We ran r2SCAN on an O vacancy near the interface of Al2SiO5 on GaN(0001) (4.8 Å into the amorphous Al2SiO5 from interface 2, the N face, (000-1), of GaN against Al2SiO5, at a site bonded to 3 Al) (remark: one site in one model; one charge is only metastable; not converged with the cell's size; the same calculation in HSE06 missed its lab check) and found that its transition level above valence band of GaN (+1/0) is 2.46 eV. We ran RPBE//rev-vdW-DF2 on the reaction AlH2(N(CH3)2)* → AlH2* + N(CH3)2* on Al-terminated D023-ZrAl3(110) and found that its activation barrier from the adsorbed reactant is 0.70 eV and its energy of the transition state relative to the gas-phase reactant is -0.95 eV. We ran r2SCAN on r2SCAN+rVV10 geometries on a C atom (bonded to H and 2 C; one of 3 alike) of intact adsorbed pyridine on AlN(0001), with three F for every four top Al atoms (coverage 1.00 per nm²) (remark: the slab has an unscreened polarization field; a bond of the surface opens) and found that its Bader charge of C (ground state) is 0.16 e, its Bader charge of C (with the core hole, counting its charge) is -1.23 e, its adsorbate's gain of Bader electrons with the core hole (which overstates the charge transfer) is 0.12 and its range of the initial-state C 1s shifts over the like atoms (highest less lowest) is 0.42 eV. When the aqueous cleavage of the Si-N bond of SiF2-NH in the ring SiF2NH(SiH2NH)3 (a cluster model of silicon nitride) by OH⁻ (3 further explicit waters, etchant at 1 mol/L, associative path) is calculated with ωB97M-V/SMD//B3LYP-D4 (remark: this method missed its lab check), the electronic energy of the third intermediate relative to the separated reactants (adduct) is -70.0 kJ/mol, the electronic energy of the fourth transition state relative to the separated reactants (Si-N breaks and H transfer) is -54.9 kJ/mol and the electronic energy of the product complex relative to the separated reactants is -155.7 kJ/mol. We ran r2SCAN+rVV10 on rescaled r2SCAN geometries on argon diffusing interstitially in ruthenium oxide (space group P42/mnm, #136) (remark: not checked against measurements; run without spin, though r2SCAN would give the crystal moments; the small cell strains the interstitial, raising its energy; reaching this path from the most stable site may cost more) and found that its migration barrier for diffusion along [001] (without zero-point energy) is 0.51 eV and its migration barrier for diffusion along [001] (with zero-point energy from r2SCAN) is 0.49 eV. We ran r2SCAN+rVV10 on polar orthorhombic ZrO2 (space group Pca2_1) with 6.25% of the cations replaced by Ba and 12.5% by Ta (σ = 0, single SQS configuration, Zr26Ta4Ba2O64) (remark: not checked against measurements) and found that its lattice constant a is 5.304 Å, its lattice constant b is 5.098 Å and its lattice constant c is 5.102 Å. We ran HSE06 on Se on P's site next to a vacancy of In in zinc-blende InP (space group F-43m) (charge -1, spin 1/2, about Cs symmetry, nucleus: P with 3 In at 2.51 to 2.53 Å, 4.02 Å from the atom with the most spin, mean of 2 alike) and found that its net spin on the atom (in its Voronoi cell) is 0.021 electrons, its net s spin on the atom (in its PAW sphere) is 0.003 electrons and its net p spin on the atom (in its PAW sphere) is 0.010 electrons. When one N atom captured by the C monovacancy in molybdenum hemicarbide (space group Pbcn, #60) (relative to the defect-free crystal, N adjacent to 6 Mo, NH3 as N source and H2 as by-product, pure C as reservoir for the removed C) is calculated with PBEsol on rescaled r2SCAN geometries (remark: not checked against measurements), the solution energy (without zero-point energy) is 0.58 eV and the solution energy (with zero-point energy from r2SCAN) is 0.17 eV. We ran r2SCAN on an O atom (bonded to 1 In, 1 Ga and 1 Zn; to 1 In, 2 Ga and 1 Zn without the defect; 2.19 Å from the defect) at an O vacancy holding one H (charge +1; as H on metal; the missing O was bonded to 1 In and 2 Ga; nearest metals Ga at 1.7 Å, Ga at 2.2 Å, In at 2.3 Å, In at 3.0 Å and Zn at 3.4 Å) in In-Ga-Zn oxide (amorphous, 2:1:1 metal atomic ratio) (remark: not checked against measurements; a learned potential made the glass; without the cell's charged background, about 0.2 eV higher per unit of positive charge; with the core hole its sign may differ) and found that its initial-state O 1s binding-energy shift (relative to its element's mean in the defect-free film) is -0.08 eV and its initial-state O 1s binding-energy shift (relative to the same atom without the defect) is -0.22 eV. When the indium–lutetium complex (In_{Hf}–Lu_{Hf}) in monoclinic hafnium dioxide (charge -1, spin 1/2, about C1 symmetry, nucleus: In with 7 O at 2.11 to 2.38 Å, part of the defect, 2.28 Å from the atom with the most spin) is calculated with HSE06 (remark: this charge is never the stable one), the quadrupole coupling eQVzz/h of ¹¹⁵In is 108 MHz, the field-gradient asymmetry η is 0.70, the net spin on the atom (in its Voronoi cell) is -0.004 electrons, the net s spin on the atom (in its PAW sphere) is -0.002 electrons and the net p spin on the atom (in its PAW sphere) is -0.004 electrons. We ran PBE0-D3(BJ)/SMD//B3LYP-D4 on the breaking of the Sn-O bond in a cluster model of SnO2, Sn(OH)F2-OSn(OH)3, by aqueous H2O2 along a pathway that preserves the latter's O-O bond (plus 3 explicit H2O, etchant conc. 1 M, route beginning with attachment of the incoming group to the metal) (remark: this method missed its lab check; the change with temperature is unreliable; rough, as its top isn't a saddle; the metal has fewer neighbors than in many solids, so may react far more easily than its film; the metal may hold too few waters; ωB97M-V's barriers on metals are below measured ones; forms with a further bridge, which can be much lower, were left out) and found that its log10 of the Eyring rate per bond in s⁻¹ (80 °C, 1 mol/L of etchant) is 4.6. We ran RPBE on rescaled r2SCAN geometries on one F atom captured by the N monovacancy in niobium(III) nitride (space group P-6m2, #187) (6 Nb and 8 N around the F atom, energy to form the vacancy counted, F2 gas as the F source, removed N placed in a pure N reservoir) (remark: not checked against measurements) and found that its solution energy (without zero-point energy) is 1.37 eV and its solution energy (with zero-point energy from r2SCAN) is 1.41 eV.